## La2HfRh4Si3 (P-4m2)
DFT-PBEsol results
density of states within about 0.2 eV of the Fermi level: 0.490 states/eV per atom

## NbW₃Se₇Te (#156), uniaxially strained by -3% along [1-100]
rVV10 results
volume: 22.0 Å³/atom

## Ir₅Ag (#123)
MACE-MPA-0 (machine-learned potential) results
shear modulus (Hill average): 116.2 GPa
Young's modulus (Hill average): 304.8 GPa
elastic constant C11: 562.5 GPa
elastic constant C12: 161.8 GPa
elastic constant C13: 176.1 GPa
elastic constant C33: 340.9 GPa

## Ta₂AlC MAX phase, at 15 gigapascals
WC results
density of states within about 0.2 eV of the Fermi level: 0.308 states/eV per atom

## Mg₂BeCd₃Se₆ (#156)
PET-OMat-S (machine-learned potential) results
remark: without LO-TO splitting
highest zone-center phonon: 514 cm-1

## Mg₃WN₄ (#12), +1% (001) biaxial strain, out-of-plane dimension fixed
mBJ results
theoretical smallest direct gap: 3.477 eV

## VSe₂ (#166), at the lattice parameters of SnSe₂
rev-vdW-DF2 results
magnetic moment: 0.39 μB/atom

## Mo₂Ag₂NiAl₃ (#99)
WC results
density of states within about 0.2 eV of the Fermi level: 0.753 states/eV per atom
spin polarisation near the Fermi level: -12.43 %
largest spin moment on one atom: 0.544 μB

## GeTeF₆ (#148), at 5 gigapascals
PBE0 results
theoretical smallest direct gap: 4.272 eV

## Cs₄CdZnPb₂ (#12)
DFT-PBEsol results
volume: 44.4 Å³/atom

## WCo₃ (#166)
MACE-MPA-0 (machine-learned potential) results
formation energy: -0.08 eV/atom

## Ge₂SeTe, 2D slab, uniaxial strain ε_xx = +1.5%, x ∥ shortest lattice vector
DFT-PBEsol results
electron effective mass: 0.10 m_e

## SrNiGa6 (P4/mmm)
MACE-MPA-0 (machine-learned potential) results
bulk modulus: 61 GPa

## Sc5PSe4 (I4/m)
SCAN results
density of states within about 0.2 eV of the Fermi level: 0.467 states/eV per atom

## Pt10NiPd (C2/m)
DFT-PBEsol results
magnetic moment: 0.03 μB/atom

## Rb₃CoH₆ (#225), -1.2% (111) biaxial strain
DFT-HSE06 results
theoretical band gap: 4.49 eV

## Ti₃Nb₃Pd₂ (#155)
DFT-r2SCAN results
density of states within about 0.2 eV of the Fermi level: 0.724 states/eV per atom

## NiGe2 (I4/mmm)
SevenNet-0 (machine-learned potential) results
volume: 15.4 Å³/atom

## MnRu₄Ge₃ (#139)
DFT-PBEsol results
magnetic moment: 0.00 μB/atom

## FeCo₃Pd₄Ni₆ (#6)
DFT-HSE06 results
remark: doubtful: the cell isn't fully relaxed
magnetic moment: 1.17 μB/atom

## B₂PAs (#160), -1.2% (10-10) biaxial strain
GW (G₀W₀@PBEsol) results
theoretical band gap: 1.58 eV

## NaBeAs (P63/mmc), +2% biaxial strain in the (10-10) plane
DFT-PBEsol results
remark: doubtful
mean electronic relative permittivity: 8.319
long-wavelength refractive index (mean over directions): 2.884

## Au2ZnSiSe4 (Pmn21), -2% uniaxial strain along [001]
mTASK results
theoretical band gap: 2.04 eV

## Zr₃Nb₃Ge₂Si (#189)
SevenNet-0 (machine-learned potential) results
volume: 18.5 Å³/atom